DFT results

Calculations on Cd substituting for Mo in MoO3-II (space group P21/m) (1 in 8) with optB86b-vdW yield a total spin magnetic moment of the cell of 4 μB and a largest local magnetic moment (spin contribution) of 1.265 μB.
Calculations on a (110)-oriented surface of MgRhRuSi (space group F-43m, cubic) (slab thickness = 6.3 Å) with DFT (r2SCAN) (remark: doubtful) yield a density of states within about 0.2 eV of the Fermi energy of 0.557 states/eV per atom.
Calculations on a neutral aluminum vacancy (VAl) (site 3 of 3) in Al3GaN4 (space group P3m1, trigonal) (32-site supercell) with DFT (LDA) (remark: doubtful: the moment doesn't fit the electron count, so bands are partly filled on this k-mesh) yield a total spin magnetic moment of the cell of 1.885 μB and a largest local magnetic moment (spin contribution) of 0.239 μB.
With r2SCAN+SOC, we obtain for a neutral niobium vacancy (VNb) (next to 1 Ga, 2 Nb and 3 Sn) in Ga3Nb10Sn3 (space group P1, triclinic) (32-atom supercell, elemental reference states) (remark: doubtful: it includes the strain energy of another functional's geometry) a formation enthalpy of 1.84 eV.